amorphous Hf63Zn37 oxide by r2SCAN with HSE06's shift (remark: a learned potential made the glass) -> theoretical Tauc gap 4.89 eV, refractive index at 633 nm 2.038
melt-quenched amorphous SiAlON (30.3 at.% Si, 11.2 at.% Al, 20.5 at.% O and 38 at.% N) by r2SCAN with HSE06's shift (remark: a learned potential made the glass) -> theoretical Tauc gap 5.15 eV, refractive index at 633 nm 1.874
melt-quenched amorphous hafnium lanthanum oxide (Hf0.59La0.41O1.795) by r2SCAN with HSE06's shift (remark: a learned potential made the glass) -> theoretical Tauc gap 5.32 eV, refractive index at 633 nm 2.073
amorphous Hf82La10Al8 oxynitride with 32% N by r2SCAN with HSE06's shift (remark: a learned potential made the glass) -> theoretical Tauc gap 3.71 eV, refractive index at 633 nm 2.296
melt-quenched amorphous Hf-Ba-Ta-O (cation ratio Hf:Ba:Ta = 83:12:5) by r2SCAN with HSE06's shift (remark: a learned potential made the glass) -> theoretical Tauc gap 5.30 eV, refractive index at 633 nm 2.027
melt-quenched amorphous Si-Te-Ge-Sb (30 at.% Te, 28 at.% Ge and 7 at.% Sb, balance Si) by r2SCAN with HSE06's shift (remark: a learned potential made the glass; this method failed a lab check: Tauc gap, between like materials) -> theoretical Tauc gap 0.731 eV
melt-quenched amorphous SiON (38.1 at.% Si, 33.4 at.% O and 28.5 at.% N) by r2SCAN with HSE06's shift (remark: a learned potential made the glass) -> theoretical Tauc gap 5.44 eV, refractive index at 633 nm 1.701
melt-quenched amorphous Si-B-O (cation ratio Si:B = 90:10) by r2SCAN with HSE06's shift (remark: a learned potential made the glass) -> theoretical Tauc gap 8.30 eV, refractive index at 633 nm 1.453
melt-quenched amorphous lanthanum tantalum titanium germanium oxide (La0.33Ta0.29Ti0.2Ge0.18O1.98) by r2SCAN with HSE06's shift (remark: a learned potential made the glass) -> theoretical Tauc gap 4.67 eV, refractive index at 633 nm 2.057
melt-quenched amorphous La-Y-O (cation ratio La:Y = 50:50) by r2SCAN with HSE06's shift (remark: a learned potential made the glass) -> theoretical Tauc gap 5.01 eV, refractive index at 633 nm 2.031
melt-quenched amorphous Ta-Si-O (cation ratio Ta:Si = 76:24) by r2SCAN with HSE06's shift (remark: a learned potential made the glass) -> theoretical Tauc gap 4.87 eV, refractive index at 633 nm 1.924
amorphous As36Te40Se24 by r2SCAN with HSE06's shift (remark: a learned potential made the glass; this method failed a lab check: Tauc gap, between like materials) -> theoretical Tauc gap 0.868 eV
amorphous Si90B10 oxynitride with 57% N by r2SCAN with HSE06's shift (remark: a learned potential made the glass) -> theoretical Tauc gap 4.89 eV, refractive index at 633 nm 1.816
melt-quenched amorphous Ti-Te-O (cation ratio Ti:Te = 50:50) by r2SCAN with HSE06's shift (remark: a learned potential made the glass) -> theoretical Tauc gap 3.75 eV, refractive index at 633 nm 2.257
melt-quenched amorphous yttrium aluminum tantalum oxide (Y0.48Al0.26Ta0.26O1.76) by r2SCAN with HSE06's shift (remark: a learned potential made the glass) -> theoretical Tauc gap 5.22 eV, refractive index at 633 nm 1.949
amorphous Lu50Hf31Zr19 oxide by r2SCAN with HSE06's shift (remark: a learned potential made the glass) -> theoretical Tauc gap 5.35 eV, refractive index at 633 nm 2.064
melt-quenched amorphous Te-Ge (35 at.% Ge, balance Te) by r2SCAN with HSE06's shift (remark: a learned potential made the glass; this method failed a lab check: Tauc gap, between like materials) -> theoretical Tauc gap 0.382 eV
melt-quenched amorphous Se-Ge-Sb-In (27 at.% Ge, 23 at.% Sb and 11 at.% In, balance Se) by r2SCAN with HSE06's shift (remark: a learned potential made the glass; this method failed a lab check: Tauc gap, between like materials) -> theoretical Tauc gap 0.561 eV
melt-quenched amorphous silicon barium oxide (Si0.62Ba0.38O1.62) by r2SCAN with HSE06's shift (remark: a learned potential made the glass) -> theoretical Tauc gap 6.14 eV, refractive index at 633 nm 1.635
amorphous Si87Zr13 oxide by r2SCAN with HSE06's shift (remark: a learned potential made the glass) -> theoretical Tauc gap 6.39 eV, refractive index at 633 nm 1.527
melt-quenched amorphous Te-Ge-In (22 at.% Ge and 17 at.% In, balance Te) by r2SCAN with HSE06's shift (remark: a learned potential made the glass; this method failed a lab check: Tauc gap, between like materials) -> theoretical Tauc gap 0.533 eV
melt-quenched amorphous calcium silicon aluminum oxide (Ca0.4Si0.38Al0.22O1.49) by r2SCAN with HSE06's shift (remark: a learned potential made the glass) -> theoretical Tauc gap 6.05 eV, refractive index at 633 nm 1.628
melt-quenched amorphous silicon calcium oxide (Si0.75Ca0.25O1.75) by r2SCAN with HSE06's shift (remark: a learned potential made the glass) -> theoretical Tauc gap 6.59 eV, refractive index at 633 nm 1.548
melt-quenched amorphous Zr-Hf-Si-Ti-O (cation ratio Zr:Hf:Si:Ti = 30:28:22:20) by r2SCAN with HSE06's shift (remark: a learned potential made the glass) -> theoretical Tauc gap 4.47 eV, refractive index at 633 nm 2.060
melt-quenched amorphous lanthanum hafnium strontium oxide (La0.44Hf0.28Sr0.28O1.5) by r2SCAN with HSE06's shift (remark: a learned potential made the glass) -> theoretical Tauc gap 5.07 eV, refractive index at 633 nm 1.994
melt-quenched amorphous aluminum hafnium gallium oxide (Al0.44Hf0.31Ga0.25O1.655) by r2SCAN with HSE06's shift (remark: a learned potential made the glass) -> theoretical Tauc gap 5.31 eV, refractive index at 633 nm 1.852
amorphous Sb48In12Te40 by r2SCAN with HSE06's shift (remark: a learned potential made the glass; this method failed a lab check: Tauc gap, between like materials) -> theoretical Tauc gap 0.383 eV
melt-quenched amorphous titanium yttrium zirconium oxide (Ti0.39Y0.35Zr0.26O1.825) by r2SCAN with HSE06's shift (remark: a learned potential made the glass) -> theoretical Tauc gap 4.42 eV, refractive index at 633 nm 2.182
melt-quenched amorphous hafnium aluminum tantalum oxide (Hf0.44Al0.34Ta0.22O1.94) by r2SCAN with HSE06's shift (remark: a learned potential made the glass) -> theoretical Tauc gap 5.05 eV, refractive index at 633 nm 1.994
melt-quenched amorphous titanium zirconium niobium oxide (Ti0.43Zr0.36Nb0.21O2.105) by r2SCAN with HSE06's shift (remark: a learned potential made the glass) -> theoretical Tauc gap 4.12 eV, refractive index at 633 nm 2.283
amorphous Si14S44Se42 by r2SCAN with HSE06's shift (remark: a learned potential made the glass; this method failed a lab check: Tauc gap, between like materials) -> theoretical Tauc gap 1.92 eV
melt-quenched amorphous indium tin zirconium oxide (In0.56Sn0.25Zr0.19O1.72) by r2SCAN with HSE06's shift (remark: a learned potential made the glass) -> theoretical Tauc gap 2.75 eV, refractive index at 633 nm 2.091